Calculated properties

Crystal	Space group	Functional	Result
Al9Hf2Ir3	Cmcm	r2SCAN	PDOS(EF) of hafnium 5d orbitals per eV per atom of Hf 0.30; PDOS(EF) of iridium 5d orbitals per eV per atom of Ir 0.064; PDOS(EF) of aluminum 3p orbitals per eV per atom of Al 0.034
YAuAl3	Pnma	r2SCAN	V/N 19.3 Å^3/atom